Relaxed structures from a DFT study of Ge on Si's site near the interface of SiO2 on Si0.5Ge0.5(001) strained to Si

They can include metastable forms and reference structures, such as a clean host or a free molecule. Learned potentials proposed many of the starting structures, and made any amorphous part.

A periodic cell (Ge89H12O138Si177), relaxed in HSE06:
416
Lattice="10.8886 10.8886 0 -10.8886 10.8886 0 0.5626 0.159 30.5215" pbc="T T T"
O -8.029 8.156 0.15
O 2.867 8.16 0.153
O -2.513 2.67 0.276
O -2.518 13.555 0.273
Si 1.702 7.08 0.603
Si -6.953 9.31 0.638
Si 3.943 9.316 0.638
Si -6.486 15.043 0.636
Si 4.403 15.045 0.632
Si 1.694 17.964 0.596
Si -9.564 12.102 0.722
Si 1.327 12.101 0.709
Si -3.379 7.338 0.783
Si -1.744 9.103 0.755
Si -3.605 12.421 0.773
Si 7.288 12.422 0.771
Si -3.38 18.224 0.781
Si -1.746 19.99 0.755
Si -1.441 3.78 0.857
Si -1.444 14.665 0.852
Si 2.818 5.404 1.885
Si 2.815 16.291 1.881
Si -2.573 5.488 2.022
Ge -5.265 8.217 1.95
Ge 0.136 8.223 1.972
Ge 5.626 8.219 1.951
Si -8.075 10.86 2.023
Si 2.813 10.863 2.02
Ge -5.177 13.672 2.05
Ge 5.712 13.672 2.046
Si -2.574 16.374 2.02
Ge 0.134 19.109 1.971
Si -2.6 10.817 2.127
Si 8.29 10.817 2.127
Ge 0.122 2.629 2.176
Ge 0.12 13.511 2.168
Ge -6.679 6.766 3.322
Ge 4.213 6.768 3.324
Si 1.547 4.078 3.394
Ge -1.171 6.788 3.444
Si -9.398 9.536 3.436
Si 1.492 9.538 3.436
Ge -6.673 12.271 3.371
Ge 4.215 12.273 3.368
Si 1.545 14.962 3.388
Ge -1.173 17.674 3.443
Si -3.876 4.144 3.473
Si -4.004 9.546 3.483
Si 6.886 9.547 3.483
Si -3.875 15.033 3.474
Ge -1.257 12.155 3.562
Ge 9.632 12.156 3.564
Si -8.014 8.169 4.759
Si -2.584 8.189 4.803
Si 2.876 8.17 4.759
Si -8.002 13.649 4.802
Si 2.885 13.649 4.8
Ge -5.325 16.318 4.836
Ge 0.184 16.273 4.849
Ge 5.562 16.317 4.835
Si -2.583 19.077 4.803
Si -2.57 2.759 4.859
Ge 0.184 5.387 4.851
Ge 0.152 10.803 4.929
Ge -5.349 10.892 4.87
Ge 5.539 10.893 4.868
Si -2.569 13.647 4.859
Ge 0.151 21.691 4.929
Ge -3.91 6.813 6.229
Ge 1.575 6.801 6.224
Si -6.73 9.511 6.218
Si 4.159 9.512 6.217
Ge -9.337 12.258 6.232
Ge 1.552 12.259 6.231
Si -6.692 14.974 6.237
Si 4.195 14.973 6.236
Ge -3.91 17.703 6.23
Ge 1.574 17.687 6.223
Si -1.221 4.065 6.251
Si -1.275 9.485 6.272
Ge -3.921 12.271 6.253
Ge 6.967 12.271 6.252
Si -1.221 14.953 6.251
Si -1.276 20.374 6.272
Si -2.576 5.401 7.624
Ge -5.314 8.208 7.63
Ge 0.147 8.162 7.636
Ge 5.574 8.209 7.631
Si -8.039 10.847 7.635
Si 2.85 10.847 7.635
Si -2.576 16.29 7.624
Ge 0.147 19.049 7.635
Ge 0.156 2.736 7.662
Si 2.88 5.415 7.655
Si -2.591 10.859 7.653
Si 8.296 10.859 7.652
Ge 0.156 13.625 7.662
Ge -5.304 13.657 7.651
Ge 5.584 13.657 7.651
Si 2.879 16.303 7.655
Si 1.55 4.07 9.05
Ge -1.236 6.766 9.035
Si -3.936 9.537 9.048
Si 1.514 9.516 9.038
Si 6.951 9.539 9.05
Ge -6.703 12.248 9.018
Ge 4.185 12.247 9.019
Si -3.898 14.974 9.05
Si 1.55 14.959 9.05
Si 6.99 14.973 9.05
Ge -1.237 17.655 9.036
Si 1.514 20.405 9.037
Ge 4.208 6.811 9.068
Ge -1.252 12.238 9.071
Ge 9.635 12.238 9.071
Ge 4.208 17.699 9.067
Si -2.59 8.165 10.399
Si 8.297 8.165 10.399
Ge -5.326 10.889 10.444
Ge 5.561 10.89 10.447
Si -8.003 13.629 10.449
Si 2.886 13.629 10.45
Ge 0.155 16.27 10.45
Ge 0.155 5.381 10.451
Si 2.848 8.206 10.458
Ge 0.146 10.836 10.468
Si -2.588 13.641 10.476
Si 8.3 13.641 10.477
Ge -5.272 16.303 10.465
Ge 5.617 16.303 10.464
Si 2.849 19.095 10.456
Ge 0.145 21.724 10.467
Si -1.285 9.48 11.809
Si 9.601 9.482 11.808
Si -6.722 9.577 11.844
Si 4.166 9.575 11.847
Si -1.226 4.069 11.873
Si 4.226 4.071 11.854
Ge -3.878 6.805 11.87
Ge 1.544 6.771 11.856
Ge -9.324 12.233 11.851
Ge 1.567 12.233 11.852
Ge -3.97 12.283 11.881
Ge 6.916 12.286 11.883
Si -1.226 14.958 11.872
Si 4.227 14.96 11.854
Ge -3.878 17.694 11.871
Ge 1.544 17.661 11.854
Ge 0.176 2.72 13.249
Ge 0.07 8.118 13.212
Ge -5.313 8.242 13.185
Ge 5.575 8.24 13.19
Si -2.654 10.797 13.174
Si 8.23 10.798 13.174
Ge 0.178 13.61 13.246
Ge 0.068 19.005 13.208
Si -2.539 5.411 13.286
Si 2.922 5.402 13.257
Si -8.018 10.883 13.322
Si 2.872 10.883 13.325
Si -2.54 16.298 13.286
Si 2.923 16.293 13.255
Ge -5.337 13.677 13.368
Ge 5.553 13.682 13.373
Ge -1.271 12.133 14.5
Ge 9.61 12.135 14.501
Si 1.465 20.331 14.549
Si 1.595 4.057 14.637
Ge 4.265 6.849 14.627
Si 1.469 9.443 14.555
Si 1.594 14.949 14.633
Ge 4.264 17.743 14.622
Si -3.976 9.53 14.651
Si 6.911 9.532 14.655
Si -3.867 15.023 14.724
Si 7.02 15.034 14.731
Ge -1.247 6.779 14.759
Ge -6.722 12.28 14.826
Ge 4.169 12.282 14.828
Ge -1.247 17.667 14.758
Si 0.058 10.719 15.861
Si -2.513 13.54 15.949
Si 0.052 21.606 15.855
Si 2.808 8.17 15.977
Si 8.373 13.547 15.953
Si 2.801 19.057 15.971
Ge 0.255 5.378 16.067
Ge -5.065 5.719 16.109
Ge 5.821 5.696 16.105
Si -2.64 8.231 16.074
Si 8.249 8.23 16.074
Ge 0.252 16.264 16.067
Si 3.009 2.987 16.221
Ge -5.265 10.873 16.164
Ge 5.627 10.878 16.171
Si 3.011 13.881 16.214
O 1.08 0.878 16.576
O 1.087 11.758 16.595
Si -0.807 3.612 17.221
Si -0.806 14.493 17.218
Si -1.455 9.747 17.346
Si 9.434 9.745 17.35
Si 4.236 15.49 17.339
Si 4.233 4.593 17.351
Si 1.834 6.571 17.384
Si -6.903 9.6 17.358
Si 3.999 9.596 17.369
Si -3.57 12.048 17.401
Si 7.324 12.053 17.41
Si 1.832 17.458 17.383
Si 0.796 2.002 17.707
O 2.288 2.651 17.708
Si 0.804 12.893 17.716
O 2.293 13.549 17.704
Ge 6.95 7.147 17.765
Ge -3.946 7.179 17.781
O 3.077 5.633 17.898
O -2.467 10.931 17.89
O 8.43 10.937 17.89
O 3.075 16.521 17.895
H -7.812 10.564 18.035
H 3.093 10.552 18.063
H -1.237 4.019 18.569
O -5.864 14.856 18.628
H -1.236 14.897 18.568
O 5.032 14.852 18.605
O 1.106 7.194 18.698
O -0.89 8.946 18.66
O -4.08 12.894 18.698
O 6.821 12.897 18.714
O 1.107 18.08 18.7
O -0.893 19.824 18.661
Si 5.366 8.526 18.883
Si -5.552 8.553 18.899
O 0.307 1.223 19.035
O 0.328 12.129 19.057
O -3.333 4.476 19.416
Si -0.245 7.672 19.43
Si -4.557 14.282 19.373
Si 6.332 14.293 19.37
O -3.33 15.348 19.413
Si -0.252 18.544 19.426
O -1.287 6.42 19.48
O -1.287 17.287 19.461
Si -2.865 6.024 19.657
O -4.953 9.848 19.733
O 6.062 9.799 19.683
Si -2.863 16.895 19.652
O -6.13 7.535 20.055
O 4.764 7.545 20.055
Si 0.054 1.245 20.625
Si 0.045 12.159 20.642
O 0.177 8.173 20.906
O -5.017 13.983 20.875
O 5.844 14.005 20.866
O 0.144 19.024 20.916
O -1.542 12.095 21.011
O 9.366 12.123 21.032
O 0.728 2.592 21.16
O -3.137 6.321 21.243
Si -5.235 10.411 21.229
Ge 5.624 10.438 21.242
O -10.189 10.766 21.217
O 4.502 11.75 21.248
O 0.671 13.536 21.175
O -3.127 17.192 21.24
O 0.717 10.812 21.255
O -6.228 11.679 21.291
O -7.592 13.882 21.529
O 3.25 13.986 21.496
Si 4.56 7.638 21.661
Si -6.31 7.681 21.662
Si -6.146 13.231 21.741
Si 4.677 13.293 21.716
O -3.831 10.897 21.832
O 1.578 4.942 21.948
Si 0.065 9.463 21.873
Si 0.021 20.33 21.856
O 3.039 7.218 21.986
O 7.051 11.078 21.955
O 1.547 15.909 21.957
O 3.056 18.175 22.02
Si 1.813 3.33 22.082
O -5.936 9.209 22.064
O 4.876 9.155 22.146
O -1.515 9.729 22.124
O 9.326 9.731 22.075
Si -2.28 11.153 22.115
Si 8.632 11.192 22.146
Si 1.769 14.292 22.073
O 5.539 6.643 22.465
O -5.344 6.693 22.487
Si -3.854 6.112 22.685
Si -3.85 16.984 22.681
Si 2.322 6.058 22.846
Si 2.332 16.999 22.857
O -3.901 4.554 23.137
O 5.181 13.442 23.247
O -3.876 15.432 23.155
O 0.801 9.17 23.269
O -5.642 13.403 23.27
O 0.739 20.067 23.267
O 1.561 2.772 23.572
O 3.47 5.246 23.642
O -2.148 11.845 23.559
O 8.859 11.819 23.612
O 1.538 13.721 23.562
O 3.473 16.154 23.631
O 1.337 6.704 23.94
O -3.143 6.949 23.875
O -3.155 17.843 23.867
O 1.373 17.637 23.978
Si -4.664 14.381 24.112
Si 6.201 14.381 24.084
H 1.986 3.19 24.324
H 1.978 14.13 24.312
Si 0.677 8.084 24.452
Si 0.66 18.996 24.465
O -0.857 7.787 24.773
O -0.861 18.642 24.788
O 7.211 13.422 24.893
Si -2.782 12.094 25.013
Si 8.119 12.09 25.013
O -3.664 13.448 24.966
Si 3.929 5.107 25.171
Si -2.282 7.229 25.214
O -5.545 15.232 25.168
O 5.343 15.231 25.164
Si 3.932 16.003 25.16
Si -2.298 18.104 25.214
O -3.686 10.806 25.441
O 7.209 10.799 25.428
O 2.754 4.2 25.831
O 4.066 6.559 25.846
O 1.388 8.644 25.769
O 2.753 15.1 25.82
O 4.072 17.452 25.841
O 1.352 19.602 25.771
O -2.115 5.833 26.033
O -1.546 12.326 26.025
O -2.149 16.704 26.028
O 9.299 12.352 26.081
O -2.937 8.365 26.175
O 7.949 8.358 26.174
O -5.448 8.835 26.224
O 5.442 8.83 26.219
Si -4.003 9.557 26.431
Si 6.886 9.556 26.424
H -8.029 10.639 26.409
H 2.846 10.614 26.391
O 0.773 2.677 26.684
O 0.787 13.559 26.673
Si -6.34 7.666 26.924
Si 4.557 7.659 26.925
Si 2.159 9.441 26.941
Si -8.734 9.471 26.947
Si 2.048 3.559 27.132
Si -0.708 13.117 27.148
Si 2.057 14.448 27.122
Si -0.72 2.247 27.18
O -1.495 3.637 27.521
Si -1.885 5.215 27.511
O -7.646 8.4 27.538
O -1.498 14.498 27.487
Si -1.892 16.076 27.497
O 3.259 8.395 27.554
O 3.161 13.517 27.837
O -3.974 10.178 27.933
O 6.915 10.181 27.925
O -7.743 13.514 27.855
O -5.568 15.05 27.933
O 5.333 15.056 27.93
O 5.43 6.841 28.028
O -5.479 6.85 28.038
O 1.634 4.767 28.107
O 1.097 9.94 28.058
O 1.64 15.646 28.106
O 1.109 20.859 28.078
O -0.673 6.055 28.214
O -0.675 16.918 28.19
O -3.262 5.396 28.329
O -5.489 12.356 28.287
O 5.411 12.361 28.284
O -3.258 16.247 28.337
O -0.52 1.196 28.403
O -0.52 12.064 28.372
Si -6.297 13.728 28.538
Si 4.601 13.734 28.53
Si -4.841 16.345 28.604
Si 6.045 16.359 28.605
Si -4.717 11.125 29.014
Si 6.179 11.128 29.01
Si 0.603 5.538 29.075
Si 0.142 10.754 29.076
Si 11.029 10.767 29.095
Si 0.6 16.417 29.064
O -0.966 9.741 29.698
O 9.92 9.742 29.699
O 1.441 6.714 29.798
O -5.778 10.22 29.839
O 5.118 10.225 29.839
O 1.429 17.598 29.792
H -3.108 7.254 29.877
H -3.11 18.137 29.875
O -3.626 11.798 29.988
O 7.273 11.798 29.983
O 0.024 4.489 30.142
O -6.47 14.052 30.115
O 4.421 14.058 30.107
O 0.017 15.37 30.134
H 2.484 2.241 30.233
O 5.78 5.388 30.207
H 2.494 13.138 30.234
O 5.783 16.281 30.208
O -9.94 11.208 30.418
O 0.965 11.208 30.385
